First-principles data

crystal; system; theory; remark; ⁷¹Ga C_Q [MHz]
non-crystalline InGaZnO4 formed by cooling at 3 kelvin per picosecond; "Ga atom (bonded to 5 O; 3.80 Å from the defect) at an O vacancy holding two H (charge 0; as two H on metals; the missing O was bonded to 1 In, 1 Ga and 2 Zn; nearest metals Ga at 1.9 Å, Zn at 2.2 Å, In at 2.4 Å, Zn at 2.5 Å and Ga at 3.5 Å)"; LAK on r²SCAN geometries; "such values missed their lab check; a learned potential made the glass"; -17.6